At the r²SCAN+rVV10 level, a wurtzite ZnO(0001) film sandwiched between Hf-terminated HfN(111) electrodes under short-circuit conditions (8 cation planes thick, rock-salt HfN strained to fit the film, single domain, at the interface that the polarization points away from) (remark: not checked against measurements; an interface reacted) shows an area-normalised count of contacts from film oxygen to electrode hafnium of 33.3 per nm², a minimum d(O–Hf) across the interface (film O, electrode Hf) of 2.08 Å and a mean interfacial bond length between film O and electrode Hf of 2.09 Å.